DFT results

formula & symmetry & system & functional & remark & result \\
\hline
fluorite-type cobalt disilicide & - & - & RPBE & not checked against measurements & squared Drude plasma energy 39.0 eV² \\
non-crystalline In–Ga–Zn oxide with [In]:[Ga]:[Zn] = 1:3:6 & - & O atom (bonded to 1 In and 3 Zn; 3.40 Å from the defect) at an O vacancy holding one H (charge +1; as H on metal; the missing O was bonded to 1 In, 1 Ga and 2 Zn; nearest metals Ga at 1.9 Å, Zn at 2.0 Å, Zn at 2.4 Å, In at 2.8 Å and Zn at 3.6 Å) & DFT (r2SCAN) & such values missed their lab check; a learned potential made the glass & quadrupole coupling C_Q of ¹⁷O 3.71 MHz; field-gradient asymmetry η 0.77 \\
AlHF* dissociation to AlH* + F* on the (110) face of the γ phase of TiAl, Al-terminated & - & - & harmonic transition-state theory on rev-vdW-DF2 & this method missed its lab check on barriers & log10 of the forward rate constant in s⁻¹ (200 °C) 8.1; log10 of the forward rate constant in s⁻¹ (300 °C) 9.0; log10 of the forward rate constant in s⁻¹ (400 °C) 9.6; log10 of the backward rate constant in s⁻¹ (300 °C, per site at unit coverages) 11.0 \\
CH2CNCH2* on Al/Rh-terminated RhAl(110) & - & - & rev-vdW-DF2 & - & longest C-N bond length within the adsorbate 1.47 Å \\
amorphous HfO2 with 6.7 OH per nm², then modified (OH replaced by F: 0.8 per nm²) & - & recoil ejection of HfF from the surface, HfF with 6 Hf-O bonds to the surface given 15.4 eV of translational energy straight out along the normal, its Hf starting 1.67 Å under the highest atom, single run in a 1.19 nm² cell at 0 K & r2SCAN molecular dynamics & may be off, as the trajectory didn't conserve energy well; the fragment may still share charge with the slab where its flight was stopped; a learned potential made the glass & gain in potential energy (at 137.63 fs) 8.11 eV; gain in potential energy (at 170.62 fs) 9.27 eV; gain in potential energy (at 200.13 fs) 9.74 eV; gain in potential energy (at 228.26 fs) 9.79 eV; gain in potential energy (at 258.12 fs) 10.63 eV \\
4H-silicon carbide & P63mc, hexagonal & Fe-for-Si substitution, 4H polytype, charge +1, spin 3/2, on the hexagonal site of Si, about C3v symmetry, nucleus: C with 4 Si at 1.88 to 1.89 Å, 4.74 Å from the atom with the most spin, mean of 3 alike & r2SCAN on HSE06 geometries & the ground state is unsure & net spin on the atom (in its Voronoi cell) 0.013 electrons \\
lone Ir ad-atom on Ag(111) & - & - & DFT-PBEsol & the same calculation in r2SCAN+rVV10 missed its lab check on metal adatoms & adsorption energy from the free atom (negative if bound) -3.865 eV \\
oxygen vacancy near the interface of silicon (110) with SiO2 & - & 4.7 Å from interface 2 in a-SiO2, coordinated by 2 Si & DFT (r2SCAN) & one site in one model; one charge is only metastable; the same calculation in HSE06 missed its lab check & transition level above valence band of Si (+2/0) -1.21 eV; transition level above valence band of Si (+1/0) -2.63 eV \\
w-indium nitride & - & Ta at an interstitial site & DD-RSH-CAM & a lower state may be missing; a further charge may be stable; this method missed its lab check & lowest stable charge 0.00 e \\
alpha-quartz silica & P3221, trigonal & N-for-O substitution next to F at an interstitial site, charge -1, spin 1/2, about C1 symmetry, nucleus: O with 2 Si at 1.59 to 1.72 Å, 2.5 Å from the atom with the most spin & r2SCAN on HSE06 geometries & in a test radical the isotropic part was over 25% off the all-electron value & isotropic ¹⁷O hyperfine coupling a -12.3 MHz; axial ¹⁷O hyperfine coupling b (A∥ = a + 2b) -4.53 MHz \\
C2H2* dissociation to CHC* + H* on the HfN(100) surface exposing both Hf and N & - & - & optB88-vdW//rev-vdW-DF2 & not checked against measurements; the program warned about an electronic state & reaction energy (each species adsorbed separately) -0.02 eV \\
AlN (10-10) facet with one Al–NH2 bond per top Al and one N–H bond per top N & - & reaction N-H* + GaMe3 → N-GaMe2* + CH4 (first ligand exchange), 0.93 nm² supercell & rev-vdW-DF2//r2SCAN+rVV10 & r2SCAN+rVV10 missed its lab check on barriers & activation barrier (from the adsorbed state) 1.34 eV; transition-state energy (relative to the separated reactants) 0.46 eV; reverse barrier (from the adsorbed products) 1.13 eV \\